DFT results

tetragonal Ba2SbI [#123], (001)-plane biaxial strain: +1.6%
functional: revPBE+D3(BJ)
remark: doubtful
density of states within about 0.2 eV of the Fermi energy: 0.081 states/eV per atom

hexagonal HfN [#194], +3% (0001) biaxial strain, out-of-plane dimension fixed
functional: PBEsol
remark: doubtful: the k-mesh, or the interpolation on it, may be too coarse
density of states within about 0.2 eV of the Fermi energy: 0.254 states/eV per atom
Fermi-surface average of v_F: 5.096 10⁵ m/s

GaAlPSb [R3m]
functional: LDA
remark: doubtful
density of states within about 0.2 eV of the Fermi energy: 0.030 states/eV per atom

CoAl [Pnma]
functional: LDA
density of states within about 0.2 eV of the Fermi energy: 0.971 states/eV per atom
spin polarization near the Fermi level: -21.59 %
maximum atom-resolved spin moment: 0.310 Bohr magnetons

monoclinic FeCr2S2Se2 [#12], (001)-plane biaxial strain: -0.8%
functional: PBE
density of states within about 0.2 eV of the Fermi energy: 0.559 states/eV per atom
spin polarization near the Fermi level: 79.56 %
maximum atom-resolved spin moment: 2.958 Bohr magnetons
strain-induced change in total energy: 1.166 meV atom⁻¹
average of the two in-plane principal stresses (tension taken as positive): -0.991 GPa

cubic PdRh3 [#221]
functional: PBEsol
density of states within about 0.2 eV of the Fermi energy: 1.822 states/eV per atom
Hill-averaged shear modulus G_H: 129.7 GPa
isotropic Young's modulus in the Voigt–Reuss–Hill (VRH) scheme: 335.5 GPa
C11: 394.3 GPa
C12: 208.7 GPa
C44: 162.3 GPa

Ir4GeSi3 [R3]
functional: PBE
remark: doubtful
density of states within about 0.2 eV of the Fermi energy: 0.098 states/eV per atom

orthorhombic ScBN2 [#35]
functional: optB88-vdW
density of states within about 0.2 eV of the Fermi energy: 0.218 states/eV per atom
Fermi-surface average of v_F: 3.148 10⁵ m/s

hexagonal CuNi [#187], pressure: 5 GPa
functional: LDA (VWN)
remark: doubtful
density of states within about 0.2 eV of the Fermi energy: 0.858 states/eV per atom
maximum atom-resolved spin moment: 0.000 Bohr magnetons

trigonal ZrSi4C3Ge2 [#156]
functional: vdW-DF-cx
density of states within about 0.2 eV of the Fermi energy: 0.280 states/eV per atom

tetragonal La2Ag4TlCd [#123], +3.6% shear, axes [001] and [110]
functional: PBE
density of states within about 0.2 eV of the Fermi energy: 0.697 states/eV per atom
strain-induced change in total energy: 1.517 meV atom⁻¹
shear stress component: 0.512 GPa

trigonal SnPt2Se6 [#164], +3% (0001) biaxial strain, out-of-plane dimension fixed
functional: r2SCAN+D3(BJ)
density of states within about 0.2 eV of the Fermi energy: 0.105 states/eV per atom
strain-induced change in total energy: 23.80 meV atom⁻¹
average of the two in-plane principal stresses (tension taken as positive): 5.291 GPa

tetragonal PtFeCo3Ni3 [#99]
functional: PBEsol
density of states within about 0.2 eV of the Fermi energy: 1.160 states/eV per atom
spin polarization near the Fermi level: -66.04 %
maximum atom-resolved spin moment: 2.727 Bohr magnetons

cubic TaGe [#216]
functional: r²SCAN
density of states within about 0.2 eV of the Fermi energy: 0.700 states/eV per atom
Fermi-surface average of v_F: 4.253 10⁵ m/s

tetragonal CePbCuO4 [#107]
functional: PBEsol
density of states within about 0.2 eV of the Fermi energy: 0.119 states/eV per atom

cubic CsHgBr3 [#221]
functional: rSCAN
remark: doubtful
density of states within about 0.2 eV of the Fermi energy: 0.084 states/eV per atom